BaSr2TiSn2O9 in P-3m1 by rigid-ion Morse (force field) (remark: doubtful: the cell and its end members may not have kept one structure) -> alloy formation enthalpy from the P-3m1 parent compounds BaSr2Ti3O9 and BaSr2Sn3O9 -1.902 meV/atom